orthorhombic SmAlO₃ (space group Pnma) by DFT-PBE => clamped-ion dielectric permittivity ε(∞) 4.37